Calculated properties

FeNiTe (P-3m1), sheet, 1 layer by r2SCAN+rVV10 (remark: doubtful) → work function 4.20 eV
ordered Mg₀.₂₅Hg₀.₇₅Te (R3m, #160), mercury-site cadmium (site 2 of 3), with 8.33% cadmium by r2SCAN-L → computed gap between filled and empty levels 0.060 eV
Cd3 Mg2 Se2 Te3 (I-4m2, #119), (100) slab, film 8.9 angstroms in thickness by optPBE-vdW → ionization energy 5.76 eV
Cs-Li-Tl-Bi compound CsLiTlBi (R3m, #160) by BEEF-vdW → computed band gap 0.43 eV
InAl5N3As3 (Cm), neutral As vacancy (site 1 of 3), 36-atom cell, from the pure elements by AM05 (remark: doubtful: it includes the strain energy of another functional's geometry) → formation energy 1.47 eV
Au-Cu compound Au₁₃Cu₃ (Amm2, #38), neutral copper vacancy (next to 10 Au and 2 Cu), 32 atoms/cell by r²SCAN → mean outward shift of the defect site's first shell of neighbours -0.011 Å, largest shift of a host atom 0.031 Å
Ga-Al compound GaAl₅ (P-3m1, #164), neutral gallium vacancy, 24 atoms/cell by TM → density of states within about 0.4 eV of the Fermi level 0.399 states/eV per atom
ruthenium iron iridium silicide (RuFeIrSi) (F-43m, #216), (110) slab, film 4.2 angstroms in thickness by r²SCAN → work function 4.82 eV
MnNi2Al3 (P4/mmm), Hg substituting for Al (13-fold site), 1 in 12 by r²SCAN → lattice constant a 2.838 Å, lattice constant c 9.530 Å, mean distance from the doped site to its 13 nearest neighbours 2.764 Å, change in volume per atom 3.005 %
cesium gold cadmium oxide (Cs₂AuCdO) (P-1, #2), neutral cesium vacancy (3-fold site), 30 atoms/cell by r2SCAN+SOC → density of states within about 0.4 eV of the Fermi level 0.148 states/eV per atom
S1 Sc3 Se2 (Immm, #71), (100) slab, film 3.7 angstroms in thickness by r²SCAN → density of states within about 0.2 eV of the Fermi level 0.672 states/eV per atom
Ir-Co compound IrCo₈ (I4/mmm, #139), (001) slab, film 3.5 angstroms in thickness by r²SCAN → magnetic moment 1.85 μB per atom
Cd1 Mg1 S1 Se1 (P3m1, #156), (11-20) slab, film 6.3 angstroms in thickness by HSE → computed smallest direct gap 3.348 eV
Y-In compound YIn₆, (100) slab, about 10 Å thick, with zinc in place of the outermost indium by r²SCAN → work function 3.96 eV
Cu2 F2 S1 Se1 Sr2 (P4mm, #99), neutral antisite copper on the selenium sublattice, 32 atoms/cell by r²SCAN → mean outward shift of the defect site's first shell of neighbours -0.079 Å, largest shift of a host atom 0.098 Å
Se2 Ta1 Te2 W1 (P3m1, #156), neutral tantalum vacancy (next to 6 Se), 36-site supercell, all Δμ = 0 relative to the elemental phases by HSE (remark: doubtful: it includes the strain energy of another functional's geometry) → formation energy 4.43 eV